Simulation summary

crystal	case	method	remark	ionisation energy of the positively polarised face [eV]	ionization energy (IE) at the face with negative polarization charge [eV]	E_vac − E_CBM at the positive polar face [eV]	χ (P⁻ surface) [eV]	calculated energy gap (counting any surface states) [eV]
a free-standing (111) film of 3 cation layers cut from polar orthorhombic (Pca21) HfO2	polar axis c, 1×2 cell, with 1 × (O²⁻ added on the positive face and O²⁻ taken off on the negative face) per 90 Å² cell	HSE06 on r2SCAN+rVV10 geometries	not checked against measurements; the k-mesh can miss a band edge	7.65	7.42	2.09	1.86	5.55